Calculated properties

PET-OMat-S (machine-learned potential) run on tetragonal CrPt₄Ni₃ in I4/mmm, -3.6% uniaxial strain along [001] finished: volume per atom = 13.4 Å3/atom
GW (G0W0 from r2SCAN) run on tetragonal Al₂Se₃ in I4₁md finished: computed direct band gap = 4.163 eV [measured: Al2Se3 (defect wurtzite, P63mc): band gap = 3.1 eV (300 K)]
PET-OMAD-S (machine-learned potential) run on SnSi4O9 in C2, at 4.5 GPa finished: volume per atom = 10.8 Å3/atom
PBEsol run on tetragonal MnCu₂Zn in P4/mmm, -0.5% biaxial strain in the (001) plane finished: volume per atom = 12.1 Å3/atom